Simulation summary

Crystal, Space group, Case, Theory, Remark, Result
Rh₃Te₂(001) surface, "Cmcm, orthorhombic", "outermost layer a half layer of Te, subsurface Rh", r²SCAN, -, displacement of surface tellurium atoms away from the middle of the slab 0.05 Å
CrB-type manganese monoboride, -, dilute-limit Cu incorporation, r²SCAN, it replaces Mn; with a chemical potential of -0.82 eV for the replaced atom, enthalpy of solution from the pure element 1.01 eV
BaC2O4, P-1, "(-112) surface, ending in 2 O (out of BaO2) over Ba (out of BaO2) and O, from the bulk band edges", r²SCAN, -, electron affinity χ 3.31 eV
Ba₂TiSnO₆, "Fm3̄m, cubic", interstitial H atom, HSE06, further charges may be stable, E(+/0) - E_VBM 3.71 eV; E_CBM - E(+/0) 0.77 eV; E(0/-) - E_VBM 4.42 eV; E_CBM - E(0/-) 0.07 eV